First-principles data

Formula; Symmetry; Case; Method; Remark; Result
Pd₄NiIn₅; P4/mmm, #123; (110) surface plane, 9.0 Å thick; r²SCAN; -; vacuum work function 4.52 eV
MgZn7O8; C2; neutral Li interstitial, 32-atom cell; r²SCAN; -; largest displacement magnitude among host-lattice atoms 0.192 Å
Hf6RuIn2; P-62m; neutral Ru-on-Hf antisite (13-fold site), 27-atom cell, from the pure elements; r²SCAN+SOC; doubtful: it includes the strain energy of another functional's geometry; formation energy 0.46 eV
ScFe₄P₂; P4₂/mnm, #136; (001) surface plane, 5.3 Å thick; GGA-PBEsol; -; surface formation energy 2.76 J/m²